{"formula": "one He atom on free-standing monolayer 1H-MoS2 with two S vacancies, one in each face and as close as they can be", "case": "at the transition state for passing through", "xc": "r2SCAN+rVV10", "remark": "bonds of the sheet break open", "separation from the middle plane of the host sheet [Å]": 0.01, "radial distance from the surface normal through the defect centre [Å]": 1.23, "AIM atomic charge q(He) [e]": -0.13, "minimum interatomic distance d_min between guest helium and the sheet's molybdenum [Å]": 1.77, "in-plane dilation Δr of the opening, as the mean displacement of the closest atoms away from the guest [Å]": 0.33, "displacement of the most displaced sheet atom [Å]": 0.39}
{"formula": "one Nb atom on free-standing pristine monolayer 1H-WS2", "case": "where it lands", "xc": "r2SCAN+rVV10", "remark": "this method missed its lab check", "magnitude of z relative to the sheet midplane [Å]": 2.99}
{"formula": "one Mg atom on free-standing monolayer 1H-MoSe2 with one Mo vacancy", "case": "where it lands", "xc": "r2SCAN+rVV10", "remark": "this method missed its lab check", "magnitude of z relative to the sheet midplane [Å]": 0.00}
{"formula": "one scandium atom on an unsupported, defect-free monolayer of 1H-WSe2", "case": "saddle-point geometry for through-sheet diffusion", "xc": "r2SCAN+rVV10", "magnitude of z relative to the sheet midplane [Å]": 2.07, "Bader partial charge of scandium [e]": 1.57, "Hirshfeld moment on Sc [μB]": 0.15, "total spin moment M_tot [μB]": 1, "shortest scandium–selenium distance [Å]": 2.39, "shortest scandium–tungsten distance [Å]": 2.71}
{"formula": "one Mg atom on a free-standing graphene membrane with a N-substituted one-ring nanopore (6 C atoms missing, 6 rim atoms replaced by N)", "case": "relaxed adsorption geometry", "xc": "r2SCAN+rVV10", "remark": "this method missed its lab check", "magnitude of z relative to the sheet midplane [Å]": 0.00}
{"formula": "single Pd atom on freestanding 1H-phase NbS2 monolayer with two S vacancies on opposite faces at nearest sites", "case": "relaxed adsorption geometry", "xc": "rev-vdW-DF2", "remark": "the same calculation in r2SCAN+rVV10 missed its lab check", "magnitude of z relative to the sheet midplane [Å]": 1.34}
{"formula": "single Ga atom on suspended graphene with one C vacancy and N substituted at all 3 rim sites", "case": "saddle-point geometry for through-sheet diffusion", "xc": "r2SCAN+rVV10", "magnitude of z relative to the sheet midplane [Å]": 0.01, "Bader partial charge of gallium [e]": 1.71, "Hirshfeld moment on Ga [μB]": 0.01, "total spin moment M_tot [μB]": 0.99, "shortest gallium–nitrogen distance [Å]": 1.70, "deformation energy of the sheet [eV]": 1.93}
{"formula": "single Au atom on freestanding 1H-MoSe2 monolayer with two adjacent Se column vacancies (four Se atoms missing)", "case": "relaxed adsorption geometry", "xc": "r2SCAN+rVV10", "remark": "this method missed its lab check", "magnitude of z relative to the sheet midplane [Å]": 1.24}
{"formula": "single Pd atom on freestanding 1H-phase TaS2 monolayer with two S vacancies on opposite faces at nearest sites", "case": "saddle-point geometry for through-sheet diffusion", "xc": "rev-vdW-DF2", "magnitude of z relative to the sheet midplane [Å]": 0.00, "Bader partial charge of palladium [e]": -0.78, "Hirshfeld moment on Pd [μB]": 0.00, "total spin moment M_tot [μB]": 0, "shortest palladium–tantalum distance [Å]": 2.44, "deformation energy of the sheet [eV]": 0.94}
{"formula": "single antimony atom on free-standing graphene with a triple vacancy", "case": "relaxed adsorption geometry", "xc": "r2SCAN+rVV10", "remark": "this method missed its lab check", "magnitude of z relative to the sheet midplane [Å]": 1.19}
{"formula": "lone Sn atom on free-standing graphene with a 4-vacancy cluster comprising one C site and its three adjacent sites", "case": "relaxed adsorption geometry", "xc": "r2SCAN+rVV10", "remark": "this method missed its lab check", "magnitude of z relative to the sheet midplane [Å]": 1.60}
{"formula": "single Nb adatom on free-standing monolayer h-BN with a six-atom ring vacancy", "case": "relaxed adsorption geometry", "xc": "r2SCAN+rVV10", "remark": "this method missed its lab check", "magnitude of z relative to the sheet midplane [Å]": 0.00}
{"formula": "single Na atom on suspended graphene with one C vacancy and N substituted at all 3 rim sites", "case": "saddle-point geometry for through-sheet diffusion", "xc": "r2SCAN+rVV10", "magnitude of z relative to the sheet midplane [Å]": 0.01, "Bader partial charge of sodium [e]": 0.83, "Hirshfeld moment on Na [μB]": 0.00, "total spin moment M_tot [μB]": 0, "shortest sodium–nitrogen distance [Å]": 1.88, "shortest sodium–carbon distance [Å]": 2.34}
{"formula": "one He atom on free-standing graphene with a divacancy", "case": "TS geometry for crossing the membrane", "xc": "r2SCAN+rVV10", "separation from the middle plane of the host sheet [Å]": 0.00, "radial distance from the surface normal through the defect centre [Å]": 0.00, "AIM atomic charge q(He) [e]": -0.05, "minimum interatomic distance d_min between guest helium and the sheet's carbon [Å]": 1.85, "in-plane dilation Δr of the opening, as the mean displacement of the closest atoms away from the guest [Å]": 0.03, "displacement of the most displaced sheet atom [Å]": 0.09}
{"formula": "Rh adatom on free-standing 1L 1H-MoTe2 with one V_Mo point defect", "case": "saddle-point geometry for through-sheet diffusion", "xc": "r2SCAN+rVV10", "magnitude of z relative to the sheet midplane [Å]": 1.94, "Bader partial charge of rhodium [e]": -0.21, "Hirshfeld moment on Rh [μB]": 0.37, "total spin moment M_tot [μB]": 1, "shortest rhodium–tellurium distance [Å]": 2.43, "deformation energy of the sheet [eV]": 1.08}
{"formula": "one Mo atom on free-standing graphene with a single C vacancy, at 4% biaxial tension", "case": "where it lands", "xc": "r2SCAN+rVV10", "remark": "this method missed its lab check", "magnitude of z relative to the sheet midplane [Å]": 1.16}